Computed values

zinc-blende GaAs in F-43m, Ag on Ga's site, charge -1, spin 1/2, about C1 symmetry, nucleus: As with 3 Ga at 2.42 to 2.44 Å and 1 Ag at 2.55 Å, with the most spin / DD-PBE0 on HSE06 geometries (remark: sensitive to the k-mesh; rough, as it's sensitive to the k-mesh) / ⁷⁵As nuclear quadrupole coupling constant 26.9 MHz